cubic perovskite CsHgF3 by optB88-vdW → mean electron effective mass 0.33 electron masses